Calculated properties

ωB97X-D3(BJ) predicts that the protonolysis reaction RhCl(CO)2 + CH3C(O)OH → Rh(CH3C(O)O)(CO)2 + HCl in the gas phase has a Rh-Cl distance (reacting bond in the first reactant) of 2.24 Å, a Rh-Cl Mayer bond order (reacting bond in the first reactant) of 0.84, a Hirshfeld charge on the Rh in the first reactant of 0.27 e, a H-O distance (reacting bond in the second reactant) of 0.97 Å and a H-O Mayer bond order (reacting bond in the second reactant) of 0.95.